C vacancy near the SiO2 interface on both polar faces of 4H-SiC (model 3), 5.8 Å into the 4H-SiC from interface 2, the C face, (000-1), of 4H-SiC against SiO2, at a site bonded to 4 Si, Fermi level at the VBM of 4H-SiC, against graphite by r²SCAN (remark: one site in one model; not checked against measurements) → formation energy of the defect with charge q = +2 2.41 eV, formation energy of the defect with charge q = +1 3.48 eV, formation energy of the defect with charge q = 0 4.78 eV, formation energy of the defect with charge q = -1 7.10 eV, formation energy of the defect with charge q = -2 9.44 eV
germanium monovacancy near the interface of GeO2 with the (001) face of germanium, 0.9 Å into the Ge from interface 1, at a site bonded to 2 Ge + 2 O, Fermi level at the VBM of Ge, against Ge by HISS (remark: one site in one model; includes a wider rearrangement of the stack; not converged with the cell's size; not checked against measurements) → formation energy of the defect with charge q = -2 3.66 eV, formation energy of the defect with charge q = -3 4.85 eV
Ir(cod)Cp adsorbed on Ir(211), cod: 1,5-cyclooctadiene by rev-vdW-DF2 (remark: this method missed its lab check; an adsorbate's ring lies on the surface, and has nearly left its metal) → formation energy (against Ir(cod)Cp(g)) -3.99 eV, formation energy with Ir(s), CH4(g) and H2(g) as reference states 10.34 eV
interstitial O near the interface of amorphous SiO2 on amorphous InGaZnO4, 4.7 Å into the amorphous InGaZnO4 from interface 1, bonded to 1 Ga + 1 In + 1 O at charge +2, bonded to 2 Ga + 2 In at charge -2, Fermi level at the VBM of amorphous InGaZnO4, against O2 molecules by HISS (remark: one site in one model; the defect moves or rebonds away from this site; not checked against measurements) → formation energy of the defect with charge q = 0 0.98 eV
cyclo-CH2CH2CHCHCH_ads at the Rh(100) surface by RPBE//rev-vdW-DF2 (remark: the same calculation in rev-vdW-DF2 missed its lab check) → formation energy relative to CH4(g) and H2(g) 5.32 eV
N interstitial defect near the interface between SiO2 and the underlying Si3N4, 1.7 Å into the amorphous SiO2 from interface 1, bonded to 3 Si at charge +1, bonded to 2 Si at charge -3, Fermi level at the VBM of amorphous Si3N4, against N2 molecules by HSE06 (remark: one site in one model; includes a wider rearrangement of the stack; the defect moves or rebonds away from this site; not converged with the cell's size; its depth differs with its charge; not checked against measurements) → formation energy of the defect with charge q = -2 6.93 eV, formation energy of the defect with charge q = -3 8.70 eV
Si on Hf's site near the interface of HfO2 on Si(001), 6.2 Å into the amorphous HfO2 from interface 1, the upper (001) face of Si against HfO2, at a site bonded to 6 O, Fermi level at the VBM of Si, against Si and hcp Hf by HSE06 (remark: one site in one model; not converged with the cell's size; a hybrid's energy for a metal is a doubtful reference; not checked against measurements) → formation energy of the defect with charge q = 0 1.63 eV
As vacancy near the interface of pseudomorphic Al0.25Ga0.75As on GaAs(001), 6.4 Å into the GaAs from interface 1, at a site bonded to 4 Ga, Fermi level at the VBM of GaAs, against grey As by r²SCAN (remark: one site in one model; the defect moves or rebonds away from this site; not converged with the cell's size; not checked against measurements) → formation energy of the defect with charge q = -2 4.90 eV, formation energy of the defect with charge q = -3 5.40 eV
cyclo[CCHCH2CHCHCHCHCH] adsorbed on Al/Cu-terminated θ-CuAl2(101) by RPBE//rev-vdW-DF2 (remark: the same calculation in rev-vdW-DF2 missed its lab check) → formation energy relative to CH4(g) and H2(g) 11.32 eV
CHC adsorbed on O-precovered Ru(10-15) with 8.9 O atoms per nm², periodic surface cell of 1.35 square nanometres by r2SCAN+rVV10//rev-vdW-DF2 (remark: the same calculation in rev-vdW-DF2 missed its lab check on clean surfaces; the layer rearranges into a higher form than its reference, and a lower one may exist; the search may have missed a lower arrangement of the layer) → formation energy relative to CH4(g) and H2(g) 2.82 eV, adsorption energy difference from the bare surface (positive if weaker) 1.37 eV
interstitial H near the interface of Hf0.5Zr0.5O2/SiO2 on Si(001), 2.3 Å into the amorphous Hf0.5Zr0.5O2 from interface 2, the first interface of SiO2 with Hf0.5Zr0.5O2, bonded to 1 O at charge +1, bonded to 2 Hf at charge -1, Fermi level at the VBM of Si, against H2 molecules by HISS (remark: one site in one model; includes a wider rearrangement of the stack; not converged with the cell's size; not checked against measurements) → formation energy of the defect with charge q = +1 -1.41 eV
SiClN(CH3)2 bound to the Si-terminated (210) face of HfSi (unit cell with b < c < a) by optB88-vdW//rev-vdW-DF2 (remark: the same calculation in rev-vdW-DF2 missed its lab check) → formation energy relative to CH4(g), NH3(g), SiH4(g), HCl(g) and H2(g) -0.92 eV